Compound	Space group	Method	Density [g/cm³]	Energy above competing phases [meV/atom]
triclinic BaFe₅O₇	P1, No. 1	r2SCAN+U	5.21	59